First-principles data

PbHf2ZrO7 in P21/m by AM05 (remark: doubtful: it includes the strain energy of another functional's geometry) → formation enthalpy -3.08 eV atom⁻¹
HfTi3C2 in P-3m1 by HSE06 → formation enthalpy -0.73 eV atom⁻¹
InGaAlB2Sb5 in Cm by HSE06 (remark: doubtful: it includes the strain energy of another functional's geometry) → formation enthalpy 0.13 eV atom⁻¹
TaNb2Ru3GeSi2 in Amm2 by optB88-vdW (remark: doubtful: it includes the strain energy of another functional's geometry) → formation enthalpy -0.47 eV atom⁻¹